Formula & Space group & System & Functional & Remark & Result \\
\hline
TiTaMoRh & F-43m & (110) surface, 6.6 Å film & r²SCAN+SOC & - & density of states within about 0.2 eV of the Fermi level 0.815 states/eV per atom \\
Pd3Au2Al & Cmmm & (010) surface, 18.6 Å film & OFR2 & - & density of states within about 0.2 eV of the Fermi level 0.300 states/eV per atom \\
MnAl6Si2 & P-62m & (10-10) surface, 17.7 Å film & optB86b-vdW & - & density of states within about 0.2 eV of the Fermi level 0.405 states/eV per atom \\
Ti$_2$MoGe$_2$Si$_4$ & - & (001)-oriented slab, about 13 Å thick, orientation given in the ordered crystal's axes, with tin in place of the outermost silicon & HSE06 & - & density of states within about 0.2 eV of the Fermi level 0.233 states/eV per atom; spin polarisation near the Fermi level -2.24 %; largest spin moment on one atom 1.109 μB \\
Hf2Nb2Zn & I4/mmm & (110) surface, 9.4 Å film & PBEsol & - & density of states within about 0.2 eV of the Fermi level 0.973 states/eV per atom \\
Ca$_6$Zn$_5$Ga & Cmmm & (010) surface, 15.3 Å thick layer & vdW-DF & - & density of states within about 0.2 eV of the Fermi level 0.691 states/eV per atom \\
Hf3Al2 & P42/mnm & (100) surface, 3.7 Å film & PBEsol & - & density of states within about 0.2 eV of the Fermi level 1.401 states/eV per atom \\
CaMg$_2$Ir & Cmcm & (001) surface, 12.0 Å thick layer & HSE06 & - & density of states within about 0.2 eV of the Fermi level 0.300 states/eV per atom \\
EuCoGe$_3$ & I4mm & - & PBEsol & - & density of states within about 0.2 eV of the Fermi level 0.924 states/eV per atom; spin polarisation near the Fermi level 63.24 %; largest spin moment on one atom 6.649 μB \\
CaPtCuGa$_2$ & P4/nmm & (100) surface, 8.5 Å thick layer & PBEsol & doubtful: the cells may differ in a second way, such as a distortion that only some of them made, so their differences needn't come from the stated change & density of states within about 0.2 eV of the Fermi level 0.478 states/eV per atom \\
NbNiCuAl & F-43m & - & HSE06 & - & density of states within about 0.2 eV of the Fermi level 0.385 states/eV per atom; mean Fermi velocity 5.457 10⁵ m/s \\
NbSn$_2$ & I4/mcm & (100) surface, 10.3 Å thick layer & r²SCAN & - & density of states within about 0.2 eV of the Fermi level 0.878 states/eV per atom \\
BaPdAg$_2$In$_4$ & R$\bar{3}$m & (10$\bar{1}$0) surface, 5.4 Å thick layer & r²SCAN & - & density of states within about 0.2 eV of the Fermi level 0.437 states/eV per atom \\
AuIn2Sn2Sb & R-3m & (11-20) surface, 5.4 Å film & WC & doubtful & density of states within about 0.2 eV of the Fermi level 0.577 states/eV per atom \\
Nb5In2 & C2/m & (100) surface, 9.9 Å film & PBEsol & - & density of states within about 0.2 eV of the Fermi level 0.792 states/eV per atom \\
Mg2NbPd3 & P4/mmm & (101) surface, 14.1 Å film & PBEsol & - & density of states within about 0.2 eV of the Fermi level 0.558 states/eV per atom \\